[optB86b-vdW on r²SCAN geometries] tetragonal iridium dioxide in P4₂/mnm, No. 136, gold replacing iridium (remark: not checked against measurements): solution energy of Au relative to bulk Au and bulk Ir = 3.37 eV
[G0W0@ωB97X-D3(BJ)//ωB97X-D3(BJ)] gaseous Mo(EtCp)(CO), name: carbonyl(ethylcyclopentadienyl)molybdenum (remark: not checked against measurements): EB of occupied level 7 (numbered from the HOMO, degenerate levels grouped) = 12.3 eV, EB of occupied level 8 (numbered from the HOMO, degenerate levels grouped) = 12.8 eV, EB of occupied level 9 (numbered from the HOMO, degenerate levels grouped) = 13.3 eV, EB of occupied level 10 (numbered from the HOMO, degenerate levels grouped) = 13.6 eV, EB of occupied level 11 (numbered from the HOMO, degenerate levels grouped) = 13.7 eV, EB of occupied level 12 (numbered from the HOMO, degenerate levels grouped) = 13.7 eV
[r²SCAN on r²SCAN+rVV10 geometries] bare m-HfO₂(001) surface, N atom (bonded to H and 2 Si; donating an H bond to O) of intact adsorbed SiMe3(NHSiMe3), coverage 0.95 per nm² (remark: the surface is metastable, as it has a lower form; at best metastable, as a reacted form is lower; a bond of the surface opens): ground-state Bader charge of N = -2.03 e, Bader atomic charge q(N) in the core-hole final state, hole charge counted = -1.58 e, number of electrons gained by the adsorbate on core-hole formation from Bader analysis, which overestimates the charge transfer = 0.13
[harmonic transition-state theory on optB88-vdW//rev-vdW-DF2] reaction Hf(N(CH3)2)2(Cp)* → Hf(N(CH3)2)(Cp)* + N(CH3)2* on Si-terminated HfSi(210) (axes b < c < a) (remark: the same calculation in rev-vdW-DF2 missed its lab check on barriers): log10 of the forward rate constant in s⁻¹ at 200 °C = 2.7, log10 of the forward rate constant in s⁻¹ at 300 °C = 4.6, log10 of the forward rate constant in s⁻¹ at 400 °C = 6.0, log10(k_rev/s⁻¹) at 300 °C, per site at unit coverages = 5.9
[r2SCAN] In-Ga-Zn oxide (amorphous, 4:1:1 metal atomic ratio), O atom (bonded to 4 In; 2.88 Å from the defect) at an O vacancy holding two H (charge 0; as two H on metals; the missing O was bonded to 4 In; nearest metals In at 2.1 Å, In at 2.2 Å, In at 2.3 Å, In at 2.4 Å and Ga at 3.2 Å) (remark: such values missed their lab check; a learned potential made the glass): ¹⁷O quadrupolar coupling constant C_Q = -2.43 MHz, quadrupolar asymmetry = 0.78
[PBEsol ΔSCF on r²SCAN+rVV10 geometries] adsorbate-free Cu (111) facet, surface Cu atom (bonded to 9 Cu, and to C of the adsorbate; 0.1 Å above the adsorbate-free surface's top heavy atom) beside intact adsorbed (1,3-cyclohexadiene)(methylcyclopentadienyl)iridium, coverage 0.67 per nm² (remark: its lab check passed, but had no case like this; partly dissociated, with a bond stretched by over 18%): Cu 2p3/2 core-level binding energy relative to EF (calibrated against one experimental peak) = 932.67 eV, copper 2p3/2 core-electron binding energy shift (ΔCEBE) from the same level in the substrate = -0.14 eV
[r²SCAN molecular dynamics] initially bare amorphous InGaZnO4, then modified (O replaced by 2 F: 0.9 per nm²), recoil ejection of GaF from the surface, kick along the outward normal to the group GaF as a whole with ligands that it shared with its neighbours, which has 3 Ga-O, 1 Ga-F and 1 F-In bonds to the surface and whose Ga lies 1.48 Å below the highest atom, 1.16 nm² cell at 0 K (remark: not checked against measurements; a learned potential made the glass): estimated asymptotic outward kinetic energy of GaFO for an initial recoil energy of 17.18 eV = 0.74 eV, estimated asymptotic outward kinetic energy of GaFO for an initial recoil energy of 20.26 eV = 5.49 eV
[r2SCAN] non-crystalline In-Ga oxide of metal composition In:Ga = 1:1, O atom (bonded to 1 In and 2 Ga; 3.67 Å from the defect) at an O vacancy with one H 2.6 Å away (charge -1; as H on metal; the missing O was bonded to 2 In and 1 Ga; the metals nearest to the vacant site are Ga at 1.6 Å, In at 1.9 Å, In at 2.0 Å, Ga at 3.6 Å and In at 3.7 Å) (remark: such values missed their lab check; a learned potential made the glass; metals trap two of the electrons, and in HSE06 such forms are almost never as stable as charge +1): ¹⁷O quadrupolar coupling constant C_Q = 5.28 MHz, quadrupolar asymmetry = 0.37